DFT results

DFT (PBEsol) run on tetragonal Cl5 Co1 Tl3 (I4/mcm, No. 140), neutral Vac_Tl (10-fold site), 36-atom simulation cell (remark: doubtful: it relaxed to a cell whose proportions differ from the given one's by over 8%) finished: total spin magnetic moment of the cell = 13 μ_B, maximum atom-resolved spin moment = 2.417 μ_B
DFT-LDA run on LaFeAl11 (P-1), neutral Al vacancy (next to 12 Al, 1 Fe and 1 La), 26-atom cell finished: near-Fermi-level density of states (DOS, window half-width ≈ 0.4 eV) = 0.473 states/eV per atom